First-principles data

Formula, System, Method, Remark, "Disproportionation energy U_eff for 2 D^q → D^(q+1) + D^(q−1), q = 0 [eV]"
interstitial C near the SiO₂/4H-SiC interfaces on both polar faces, "a-SiO₂/4H-SiC(000-1) C-face, interface 2, 0.9 Å into the a-SiO₂, q = +1: 2 O + 1 Si neighbours, q = -2: 2 O + 2 Si neighbours", DFT-r2SCAN, one site in one model; includes a wider rearrangement of the stack; the defect moves or rebonds away from this site; its depth differs with its charge; the same calculation in HSE06 missed its lab check, 3.53